DFT results

| Formula | Space group | Method | Remark | Average Bi-site bond length (4 nearest neighbors) [angstrom] |
|---|---|---|---|---|
| Al<sub>3</sub>BiIn<sub>4</sub>P<sub>6</sub> | Cm, monoclinic | r2SCAN meta-GGA | - | 2.749 |
| ordered In<sub>0.5</sub>Ga<sub>1.5</sub>PBi | Pm, monoclinic | r2SCAN meta-GGA | - | 2.761 |
| BiCd<sub>2</sub>P<sub>3</sub>Si<sub>2</sub> | C2, monoclinic | r2SCAN meta-GGA | - | 2.732 |
| ordered Cs<sub>0.5</sub>K<sub>0.5</sub>BiO<sub>2</sub> | C2, monoclinic | r2SCAN meta-GGA | - | 2.203 |
| MnRuBi4 | P2/m | DFT (PBEsol) | not the ground state | 2.818 |
| InAl2As2Bi | Pm | r2SCAN meta-GGA | - | 2.769 |
| AsBi<sub>3</sub>Mg<sub>2</sub> | C2, monoclinic | HSE06 hybrid DFT | - | 2.941 |
| Al<sub>2</sub>AsBi<sub>3</sub>GaIn | Pm, monoclinic | r2SCAN meta-GGA | - | 2.770 |
| Al<sub>4</sub>Bi<sub>2</sub>NP | Pm, monoclinic | r2SCAN meta-GGA | - | 2.753 |